We ran r2SCAN+rVV10//rev-vdW-DF2 on the reaction BHF* → BF* + H* on Pt(111) (remark: the same calculation in rev-vdW-DF2 missed its lab check; the saddle is mainly another motion than the bond's breaking) and found that its E_a from the adsorbed reactant is 0.05 eV.
We ran r2SCAN+rVV10//rev-vdW-DF2 on the fragmentation of adsorbed COOH into CO and OH adspecies on Si-terminated Mo5Si3(110) (remark: not checked against measurements) and found that its energy change of the surface reaction, each species adsorbed on its own is -1.09 eV.
We ran DFT (r2SCAN) on C at the coincidence interface of Ru(0001) with Ti(0001) (one solute atom per 1.01 nm², matched at 16:13 surface cells, rotated by 13.9°, Ti strained by 2.2% and 2.2%) (remark: not checked against measurements; an idealized interface, with no sites tried inside the Ti; a lower, rearranged form isn't counted) and found that its E_seg,min (from a bulk Ru interstitial site, negative if bound) is -2.14 eV.
When MoCl5 adsorbed on amorphous MoO3 with 4.1 OH per nm² (a model of molybdenum's native oxide) (1.46 nm² cell, gas at 10 Pa) is calculated with transition-state theory on HSE06-D3(BJ)//r2SCAN+rVV10 (remark: not checked against measurements; one patch of a glass that a learned potential made), the base-10 logarithm of the equilibrium fractional coverage of the intact adsorbate at 250 °C, without reactions is -5.1.